DFT results

According to DFT (LDA), the (110) surface of ScIrBi in F-43m (6.8 Å film) has a N(E) within ~0.2 eV of E_F of 1.032 states/eV per atom.
According to PET-OMat-S (machine-learned potential), a neutral selenium vacancy (site 2 of 2) in orthorhombic Y4AsSe3 in Cmmm (32-atom host supercell, chemical potentials taken from the elemental phases) has an E_f of 3.87 eV.
Experiment gives CdO (Fm-3m) a mean surface energy of 0.5 J/m² (rough surface enthalpy from heat of dissolution of powder, heat of solution calorimetry). At the DFT-HSE06 level, the wurtzite cadmium oxide (10-10) surface in P63mc (d_slab = 12.6 Å) shows a surface energy of 0.79 J/m^2.
According to DFT-HSE06, neutral antisite palladium on the germanium sublattice in monoclinic Zr3Pd4Ge2Si2 in C2/m (33-atom host supercell, chemical potentials taken from the elemental phases) (remark: doubtful: it includes the strain energy of another functional's geometry) has an E_f of 1.22 eV.